Computed values

- CdPb2STe2 (P-3m1, no. 164): PBEsol (remark: doubtful: the gap is so narrow that the bands may be inverted) hole mass (harmonic mean over directions) 0.425 m_e
- moganite (SiO2) (C2/c, no. 15): PBEsol hole mass (harmonic mean over directions) 2.917 m_e
- CdI2-type SiS2 (P-3m1): LDA hole mass (harmonic mean over directions) 0.469 m_e
- InSbS3 (C2/m): r2SCAN+D3(BJ)-ATM hole mass (harmonic mean over directions) 0.803 m_e
- SnGeBi4Te8 (P2/m, no. 10): rVV10 hole mass (harmonic mean over directions) 0.102 m_e, shear modulus (Hill average) 21.14 GPa, Young's modulus (Hill average) 52.74 GPa, Poisson's ratio (Hill average) 0.247
- CdTlSbBr6 (P312, no. 149): rev-vdW-DF2 hole mass (harmonic mean over directions) 1.899 m_e
- B4AsP3 (P-43m, no. 215): LAK hole mass (harmonic mean over directions) 0.261 m_e, median energy of the optical transitions 6.570 eV, energy of mixing from BP and BAs in the F-43m structure 15.58 meV/atom
- AlInSe3 (R3m, no. 160): r2SCAN+D3(BJ) hole mass (harmonic mean over directions) 0.821 m_e, shear modulus (Hill average) 19.38 GPa, Young's modulus (Hill average) 49.52 GPa, elastic constant C11 100.4 GPa, elastic constant C12 32.94 GPa
- La2MgSiO6 (I4/m, no. 87): WC hole mass (harmonic mean over directions) 1.436 m_e
- K2HOCl (P21/m, no. 11): PBEsol (remark: doubtful) hole mass (harmonic mean over directions) 3.030 m_e
- SnPtS2Se2 (C2/m): r2SCAN+D3(BJ) hole mass (harmonic mean over directions) 0.497 m_e, median energy of the optical transitions 3.405 eV
- Al2AsSb (Pmc21, no. 26): optB88-vdW hole mass (harmonic mean over directions) 0.223 m_e, shear modulus (Hill average) 32.14 GPa, Young's modulus (Hill average) 81.06 GPa, Poisson's ratio (Hill average) 0.261, Vickers hardness (empirical estimate) 4.853 GPa
- ScOCl (Pmmn): r2SCAN+rVV10 (remark: doubtful) hole mass (harmonic mean over directions) 0.920 m_e
- Mg5CdO6 (Cm, no. 8): LDA (remark: doubtful) hole mass (harmonic mean over directions) 2.385 m_e
- In3Lu3Te2Se4 (P1, no. 1): r2SCAN hole mass (harmonic mean over directions) 0.437 m_e, energy of mixing from LuInSe2 and LuInTe2 in the R3m structure 1.166 meV/atom
- Pt3SeS5 (Cm, no. 8): LDA hole mass (harmonic mean over directions) 0.517 m_e